Computed values

Compound	Symmetry	System	experiment	Theory	Remark	Calculated band gap Eg [eV]
RbCaH3 (rubidium calcium hydride)	Pm-3m	-	-	hybrid DFT (HSE06)	-	4.5
Sb2O5 (antimonic oxide)	C2/c	-	Sb2O5 (phase not stated): band gap = 3.0 eV (anodic passive film on the metal)	hybrid DFT (HSE06)	-	2.4
MgSnSeBr2	Cmcm	-	-	hybrid DFT (HSE06)	-	3.1
Nb4O5I10	C2	-	-	HSE06+D3	-	1.5
Hf4HgF2	P-3m1	-	-	r2SCAN+rVV10	-	0.0
LiBPO4F	Cc	-	-	DFT (r2SCAN)	-	7.6
half-Heusler ErNiSb	F-43m	-	-	DFT (PBE)	4f levels left out	0.3
Sr2MgF6	I4/mmm	-	-	hybrid DFT (HSE06)	-	8.9
rock salt barium monotelluride	Fm-3m	-	-	DFT (PBE)	-	1.7
AgAlGeSe4	I-4	-	AgAlGeSe4 (phase not stated): optical gap = 2.02 eV (298 K)	HSEsol	-	2.4
Rb2I3Br3	Pmn21	-	-	G0W0 with spin-orbit coupling	-	3.7
K2PdAs2	Cmcm	start: HSE06	-	GW (G0W0 from HSE06)	-	1.5